DFT results

DFT-PBEsol gives Bi2ScAlO6 (R3) (+0.75% equibiaxial strain in (0001)) a volume of 12.4 Å³/atom.
DFT-r2SCAN gives Ti3Sn (Pmmn) a volume of 17.8 Å³/atom.
DFT-r2SCAN gives Al3P2As (Pmn21) (remark: without LO-TO splitting) a highest zone-center phonon of 458 cm-1.
DFT-HSE06 predicts that Ta8Au (I4/mmm) has a density of states within about 0.2 eV of the Fermi level of 0.566 states/eV per atom.
HISS+SOC predicts that BeZnGe2N4 (I-4) has a calculated band gap of 4.71 eV.
DFT-r2SCAN predicts that Cd4SSe2Te (P-4m2) has a density of 5.404 g/cm³, a mean distance to the nearest neighbour of 2.649 Å, a lattice constant a of 4.391 Å, a lattice constant c of 12.23 Å and a mean distance from the Cd site to its 4 nearest neighbours of 2.678 Å.
DFT (LDA) predicts that NaCd2InSe2S2 (Fmm2) has a formation energy of -0.71 eV/atom.
DFT-r2SCAN gives BaPtSn3 (I4mm) a density of states within about 0.4 eV of the Fermi level of 0.330 states/eV per atom.